{"compound": "hydroxylated monoclinic-phase HfO2(-111) at 2.3 terminal plus 2.3 bridging OH per nm²", "system": "reaction O-HfCl3* + O → O-HfOCl2* + Cl (ligand's substitution by a radical; following O-H* + HfCl4 → O-HfCl3* + HCl; the grafted Hf is bonded to two O and one OH of the surface), simulation box cross-sectional area: 1.31 nm2", "method": "HSE06-D3(BJ)//r2SCAN+rVV10", "computed thin-slab band gap including surface states before the reaction [eV]": 5.54, "slab HOMO energy vs. vacuum before reaction [eV]": -8.43, "pre-reaction slab LUMO (vs. vacuum) [eV]": -2.89, "computed thin-slab Eg including surface states after reaction and desorption of any gaseous byproduct [eV]": 2.50, "energy of the slab's highest occupied state with respect to vacuum after reaction and desorption of any gaseous byproduct [eV]": -8.40, "post-reaction slab LUMO (vs. vacuum, any volatile product removed) [eV]": -5.90}
{"compound": "hydroxylated α-cristobalite SiO2(101) (single silanols, 4.9 OH/nm²)", "system": "reaction O-SiH2(NEt2)* + H2 → O-SiH3* + HNEt2 (co-reactant's ligand exchange; following O-H* + SiH2(NEt2)2 → O-SiH2(NEt2)* + HNEt2; the grafted Si is bonded to one O of the surface), simulation box cross-sectional area: 1.63 nm2", "method": "HSE06-D3(BJ)//r2SCAN+rVV10", "post-reaction slab LUMO (vs. vacuum, any volatile product removed) [eV]": -1.29}